{"compound": "Ga2 Hf1 Pd1", "space_group": "P4/mmm", "method": "GGA-PBEsol", "C13 [GPa]": 104.4, "C33 [GPa]": 198.6, "C44 [GPa]": 75.34, "intraband plasma frequency ωp (isotropic average) [eV]": 5.759, "intraband plasma frequency ωp (E ∥ ab) [eV]": 6.008, "bare c-axis plasma frequency ωp,c [eV]": 5.224}
{"compound": "Pb2MgS3", "space_group": "P-3m1", "method": "GGA-PBEsol", "C13 [GPa]": 49.47, "C33 [GPa]": 104.5, "C44 [GPa]": 45.64, "Poisson's ratio from the Hill-averaged bulk and shear moduli": 0.285, "longitudinal acoustic velocity (polycrystalline average) [km/s]": 4.100, "transverse acoustic velocity vT in polycrystalline form [km/s]": 2.248}
{"compound": "Ge1 Ru2 Si7 W2", "space_group": "P4mm", "method": "GGA-PBEsol", "C13 [GPa]": 120.1, "C33 [GPa]": 473.1, "C44 [GPa]": 136.5, "largest on-site spin moment [Bohr magnetons]": 0.138, "Poisson's ratio from the Hill-averaged bulk and shear moduli": 0.266, "longitudinal acoustic velocity (polycrystalline average) [km/s]": 6.589}
{"compound": "Au1 I2 Rb3", "space_group": "I4/mmm", "method": "GGA-PBEsol", "C13 [GPa]": 2.72, "C33 [GPa]": 27.15, "C44 [GPa]": 2.67, "Poisson's ratio from the Hill-averaged bulk and shear moduli": 0.295, "longitudinal acoustic velocity (polycrystalline average) [km/s]": 2.055, "transverse acoustic velocity vT in polycrystalline form [km/s]": 1.108}
{"compound": "Lu2 Mg1 Zn1", "space_group": "P4/mmm", "method": "vdW-DF2", "C13 [GPa]": 42.75, "C33 [GPa]": 53.99, "C44 [GPa]": 41.72, "Poisson's ratio from the Hill-averaged bulk and shear moduli": 0.293, "longitudinal acoustic velocity (polycrystalline average) [km/s]": 3.268, "transverse acoustic velocity vT in polycrystalline form [km/s]": 1.768}
{"compound": "Ti2TaRh", "space_group": "P4/mmm", "method": "HSE", "C13 [GPa]": 141.3, "C33 [GPa]": 241.9, "C44 [GPa]": 107.8, "Poisson's ratio from the Hill-averaged bulk and shear moduli": 0.299}
{"compound": "Cd1 Hg2 S6 Zn3", "space_group": "P3m1", "method": "GGA-PBEsol", "C13 [GPa]": 47.94, "C33 [GPa]": 126.3, "C44 [GPa]": 19.51, "Poisson's ratio from the Hill-averaged bulk and shear moduli": 0.349, "longitudinal acoustic velocity (polycrystalline average) [km/s]": 4.140, "transverse acoustic velocity vT in polycrystalline form [km/s]": 1.995}
{"compound": "Ga3BP4", "space_group": "R3m", "method": "BEEF-vdW", "C13 [GPa]": 39.37, "C33 [GPa]": 206.7, "C44 [GPa]": 54.66, "Poisson's ratio from the Hill-averaged bulk and shear moduli": 0.227, "empirically estimated Vickers hardness [GPa]": 8.743, "longitudinal acoustic velocity (polycrystalline average) [km/s]": 6.550}
{"compound": "Ag4 Co1 Ni1", "space_group": "P4/mmm", "method": "GGA-PBEsol", "C13 [GPa]": 124.1, "C33 [GPa]": 168.8, "C44 [GPa]": 68.23, "largest on-site spin moment [Bohr magnetons]": 1.774, "Poisson's ratio from the Hill-averaged bulk and shear moduli": 0.353, "longitudinal acoustic velocity (polycrystalline average) [km/s]": 4.446}
{"compound": "Ga1 Ti2 Zn1", "space_group": "I4/mmm", "method": "GGA-PBEsol", "C13 [GPa]": 111.8, "C33 [GPa]": 168.8, "C44 [GPa]": 116.8, "intraband plasma frequency ωp (isotropic average) [eV]": 4.010, "intraband plasma frequency ωp (E ∥ ab) [eV]": 4.455, "bare c-axis plasma frequency ωp,c [eV]": 2.925}
{"compound": "Cu2 Nb1", "space_group": "P6/mmm", "method": "GGA-PBEsol", "C13 [GPa]": 99.25, "C33 [GPa]": 365.3, "C44 [GPa]": 63.74, "intraband plasma frequency ωp (isotropic average) [eV]": 4.836, "intraband plasma frequency ωp (E ∥ ab) [eV]": 2.686, "bare c-axis plasma frequency ωp,c [eV]": 7.466}
{"compound": "Ca1 La1 Se2", "space_group": "P4/mmm", "method": "LDA", "C13 [GPa]": 18.68, "C33 [GPa]": 169.9, "C44 [GPa]": 22.99, "Poisson's ratio from the Hill-averaged bulk and shear moduli": 0.269, "longitudinal acoustic velocity (polycrystalline average) [km/s]": 4.731, "transverse acoustic velocity vT in polycrystalline form [km/s]": 2.659}
{"compound": "Cd1 H5 K3", "space_group": "I4/mcm", "method": "GGA-PBEsol", "C13 [GPa]": 12.16, "C33 [GPa]": 34.92, "C44 [GPa]": 15.26, "Poisson's ratio from the Hill-averaged bulk and shear moduli": 0.213, "longitudinal acoustic velocity (polycrystalline average) [km/s]": 3.720, "transverse acoustic velocity vT in polycrystalline form [km/s]": 2.245}
{"compound": "Au1 S2 Sc1", "space_group": "R3̄m", "method": "LDA", "C13 [GPa]": 71.42, "C33 [GPa]": 291.6, "C44 [GPa]": 6.02, "Poisson's ratio from the Hill-averaged bulk and shear moduli": 0.389}
{"compound": "Sc2 Se1 Te1", "space_group": "R3m", "method": "GGA-PBEsol", "C13 [GPa]": 60.15, "C33 [GPa]": 146.4, "C44 [GPa]": 55.63, "intraband plasma frequency ωp (isotropic average) [eV]": 2.665, "intraband plasma frequency ωp (E ∥ ab) [eV]": 2.898, "bare c-axis plasma frequency ωp,c [eV]": 2.124}
{"compound": "ZrAuIn2", "space_group": "P4/mmm", "method": "GGA-PBEsol", "C13 [GPa]": 84.36, "C33 [GPa]": 165.8, "C44 [GPa]": 59.55, "Poisson's ratio from the Hill-averaged bulk and shear moduli": 0.307, "longitudinal acoustic velocity (polycrystalline average) [km/s]": 4.079, "transverse acoustic velocity vT in polycrystalline form [km/s]": 2.151}